Calculated properties

Q: What does r2SCAN give for CaAg6Au6 in Immm?
A: The shortest Au–Au distance is 2.74 Å, the Ag–Au nearest-neighbor distance is 2.77 Å, the shortest Ag–Ag distance is 2.79 Å and the Ca–Ag nearest-neighbor distance is 3.36 Å.

Task: estimate the r2SCAN result for Fe3Ir in R-3m.
Answer: shortest Fe–Fe distance 2.53 Å and Fe–Ir nearest-neighbor distance 2.53 Å

Q: What does r2SCAN give for Mo2Co3Si in P63/mmc?
A: The shortest Co–Co distance is 2.30 Å, the Co–Si nearest-neighbor distance is 2.32 Å and the Mo–Co nearest-neighbor distance is 2.68 Å.

Task: estimate the r2SCAN+U+rVV10 result for K₂LiTiBr₆ in P2₁/c.
Answer: Ti–Br nearest-neighbor distance 2.58 Å, Li–Br nearest-neighbor distance 2.72 Å and K–Br nearest-neighbor distance 3.24 Å